Computed values

ordered SnSe<sub>0.5</sub>S<sub>0.5</sub> [P2<sub>1</sub>/m] | r2SCAN meta-GGA | DOS effective mass of electrons m<sub>de</sub>: 0.46 m₀ | effective electron mass m<sub>n</sub>* in the direction of lowest mass: 0.18 m₀ | electron effective mass in the heaviest direction: 0.57 m₀ | energy of the next band above the CBM at the same k-point, relative to the CBM: 0.85 eV | hole density-of-states effective mass: 0.53 m₀ | hole effective mass in the lightest direction: 0.15 m₀
zinc-blende CoO [F-43m] | r2SCAN meta-GGA | DOS effective mass of electrons m<sub>de</sub>: 0.43 m₀ | effective electron mass m<sub>n</sub>* in the direction of lowest mass: 0.44 m₀ | electron effective mass in the heaviest direction: 0.44 m₀ | energy of the next band above the CBM at the same k-point, relative to the CBM: 0.64 eV | hole density-of-states effective mass: 8.38 m₀ | hole effective mass in the lightest direction: 3.32 m₀
Bi<sub>3</sub>SI<sub>7</sub> [P3m1] | r2SCAN+D4 | DOS effective mass of electrons m<sub>de</sub>: 1.08 m₀ | smallest splitting between the lowest and next conduction bands near the conduction band minimum: 0.42 eV | effective electron mass m<sub>n</sub>* in the direction of lowest mass: 0.33 m₀ | electron effective mass in the heaviest direction: 46.43 m₀ | energy of the next band above the CBM at the same k-point, relative to the CBM: 0.62 eV | hole density-of-states effective mass: 8.10 m₀
β-tin monosulfide | r2SCAN meta-GGA | DOS effective mass of electrons m<sub>de</sub>: 0.39 m₀ | effective electron mass m<sub>n</sub>* in the direction of lowest mass: 0.08 m₀ | electron effective mass in the heaviest direction: 1.00 m₀ | energy of the next band above the CBM at the same k-point, relative to the CBM: 3.35 eV | hole density-of-states effective mass: 0.28 m₀ | hole effective mass in the lightest direction: 0.06 m₀; vs expt.: SnS (orthorhombic, Pnma): electron mass 0.45 m_e (density-of-states), hole mass 0.95 m_e (density-of-states)
palmierite-type lead orthovanadate | r2SCAN+rVV10 | DOS effective mass of electrons m<sub>de</sub>: 11.40 m₀ | effective electron mass m<sub>n</sub>* in the direction of lowest mass: 4.96 m₀ | electron effective mass in the heaviest direction: 5.09 m₀ | energy of the next band above the CBM at the same k-point, relative to the CBM: 0.00 eV | hole density-of-states effective mass: 6.85 m₀ | hole effective mass in the lightest direction: 1.45 m₀
Li<sub>5</sub>ReO<sub>6</sub> (lithium rhenium oxide) [C2/m] | r2SCAN meta-GGA | DOS effective mass of electrons m<sub>de</sub>: 2.90 m₀ | effective electron mass m<sub>n</sub>* in the direction of lowest mass: 1.78 m₀ | electron effective mass in the heaviest direction: 2.40 m₀ | energy of the next band above the CBM at the same k-point, relative to the CBM: 0.41 eV | hole density-of-states effective mass: 7.90 m₀ | hole effective mass in the lightest direction: 2.42 m₀
Ga4P4Se3S13 [P1] | r2SCAN+rVV10 | DOS effective mass of electrons m<sub>de</sub>: 1.97 m₀ | effective electron mass m<sub>n</sub>* in the direction of lowest mass: 0.76 m₀ | electron effective mass in the heaviest direction: 2.65 m₀ | energy of the next band above the CBM at the same k-point, relative to the CBM: 0.16 eV | hole density-of-states effective mass: 1.40 m₀ | hole effective mass in the lightest direction: 0.98 m₀
Li2MnBr4 [Cmmm] | r2SCAN+U+rVV10 | DOS effective mass of electrons m<sub>de</sub>: 3.54 m₀ | smallest splitting between the lowest and next conduction bands near the conduction band minimum: 0.49 eV | effective electron mass m<sub>n</sub>* in the direction of lowest mass: 0.70 m₀ | energy of the next band above the CBM at the same k-point, relative to the CBM: 0.63 eV | hole density-of-states effective mass: 6.16 m₀ | closest approach in energy of the top valence band to the next lower band around the VBM: 0.01 eV
SrNiO<sub>2</sub> (strontium nickel oxide) [Fd-3m] | r2SCAN+U | DOS effective mass of electrons m<sub>de</sub>: 0.35 m₀ | smallest splitting between the lowest and next conduction bands near the conduction band minimum: 0.69 eV | effective electron mass m<sub>n</sub>* in the direction of lowest mass: 0.56 m₀ | electron effective mass in the heaviest direction: 0.56 m₀ | energy of the next band above the CBM at the same k-point, relative to the CBM: 1.10 eV | hole density-of-states effective mass: 3.21 m₀
In<sub>4</sub>ZnSeS<sub>4</sub> [R3m] | r2SCAN+rVV10 | DOS effective mass of electrons m<sub>de</sub>: 0.18 m₀ | effective electron mass m<sub>n</sub>* in the direction of lowest mass: 0.17 m₀ | electron effective mass in the heaviest direction: 0.23 m₀ | energy of the next band above the CBM at the same k-point, relative to the CBM: 1.04 eV | hole density-of-states effective mass: 1.55 m₀ | hole effective mass in the lightest direction: 0.45 m₀
Li4CuCl5 [P63mc] | r2SCAN+rVV10 | DOS effective mass of electrons m<sub>de</sub>: 0.66 m₀ | effective electron mass m<sub>n</sub>* in the direction of lowest mass: 0.39 m₀ | electron effective mass in the heaviest direction: 3.52 m₀ | energy of the next band above the CBM at the same k-point, relative to the CBM: 0.05 eV | hole density-of-states effective mass: 4.26 m₀ | hole effective mass in the lightest direction: 1.66 m₀
GaGeTe (gallium germanium telluride) [P-3m1] | r2SCAN+rVV10 | DOS effective mass of electrons m<sub>de</sub>: 0.14 m₀ | effective electron mass m<sub>n</sub>* in the direction of lowest mass: 0.07 m₀ | electron effective mass in the heaviest direction: 0.63 m₀ | energy of the next band above the CBM at the same k-point, relative to the CBM: 0.62 eV | hole density-of-states effective mass: 1.12 m₀ | hole effective mass in the lightest direction: 0.15 m₀